Simulation summary

According to r2SCAN+U, CdCoF6Tl2 in R-3m has a volume of 16 Å³/atom.